{"compound": "NbHf4CrN6", "space_group": "P-3m1, No. 164", "system": "uniaxially strained by +1.2% along [0001]", "method": "r²SCAN+rVV10", "net spin moment [μB per atom]": 0.17}
{"compound": "CoFe2V", "space_group": "P4/mmm, No. 123", "system": "uniaxially strained by +0.75% along [100]", "method": "PBEsol", "remark": "doubtful", "net spin moment [μB per atom]": 1.08}
{"compound": "Fe2Co3Ni3", "space_group": "P-4m2", "system": "-3% biaxial strain in the (001) plane", "method": "PW91", "net spin moment [μB per atom]": 1.52}
{"compound": "FePtNi", "space_group": "P3m1", "system": "on the lattice of FeCoNi", "method": "SCAN", "net spin moment [μB per atom]": 1.22}
{"compound": "NiTa4As", "space_group": "P4/mcc, No. 124", "method": "PBE", "net spin moment [μB per atom]": 0.02}
{"compound": "Pt2Co4PdCu", "space_group": "P2/m, No. 10", "method": "PBEsol", "net spin moment [μB per atom]": 0.99}
{"compound": "SnAuCe", "space_group": "P63mc, No. 186", "method": "RPBE", "net spin moment [μB per atom]": 0.33}
{"compound": "Cd6Mo", "space_group": "Fm-3m, No. 225", "method": "TPSS", "net spin moment [μB per atom]": 0.03}
{"compound": "Fe3MnB4", "space_group": "Pm, No. 6", "system": "-2% equibiaxial strain in (001)", "method": "PBEsol", "net spin moment [μB per atom]": 0.68}
{"compound": "GaGdSb2", "space_group": "P6/mmm, No. 191", "method": "PBE+U", "net spin moment [μB per atom]": 0.00}
{"compound": "Cu3Mn", "space_group": "P4/mmm, No. 123", "method": "PBE", "remark": "not the ground state", "net spin moment [μB per atom]": 0.92}
{"compound": "NiCdCl4", "space_group": "C2/m, No. 12", "system": "uniaxially strained by +2.4% along [010]", "method": "LDA", "net spin moment [μB per atom]": 0.33}
{"compound": "MoFe2B4", "space_group": "Immm", "method": "PBE", "net spin moment [μB per atom]": 0.20}
{"compound": "OsNa2Br6", "space_group": "Fm-3m, No. 225", "method": "LDA", "net spin moment [μB per atom]": 0.12}
{"compound": "L12 Pt3Fe", "space_group": "Pm-3m", "method": "r²SCAN", "remark": "not the ground state", "net spin moment [μB per atom]": 1.19, "measured": "Pt3Fe (disordered fcc, Fm-3m): saturation moment per atom = 1 μB (disordered by cold working, low temperature)"}
{"compound": "ErCd", "space_group": "Pm-3m", "method": "PBEsol", "net spin moment [μB per atom]": 1.19}
{"compound": "Ag5CoF8", "space_group": "R-3m", "method": "PBE+U", "net spin moment [μB per atom]": 0.29}
{"compound": "VNbO4", "space_group": "Cmmm, No. 65", "method": "PBEsol", "remark": "not the ground state", "net spin moment [μB per atom]": 0.00}
{"compound": "FeCrAs2", "space_group": "P-3m1, No. 164", "system": "+1.5% equibiaxial strain in (0001)", "method": "PBE", "net spin moment [μB per atom]": 0.62}
{"compound": "Fe2LiNaF6", "space_group": "Amm2, No. 38", "system": "uniaxially strained by -0.5% along [100]", "method": "PBEsol", "net spin moment [μB per atom]": 0.80}
{"compound": "VScLiS4", "space_group": "P2/m, No. 10", "method": "PBEsol", "net spin moment [μB per atom]": 0.14}
{"compound": "TiMnO2Br2", "space_group": "Pmm2, No. 25", "system": "uniaxially strained by -1% along [100]", "method": "rev-vdW-DF2", "net spin moment [μB per atom]": 0.83}
{"compound": "SrPbRu2O6", "space_group": "I-42m", "system": "+1% biaxial strain in the (110) plane", "method": "r²SCAN+rVV10", "net spin moment [μB per atom]": 0.40}
{"compound": "Re2O4Cl5", "space_group": "P1, No. 1", "method": "r²SCAN+rVV10", "net spin moment [μB per atom]": 0.09}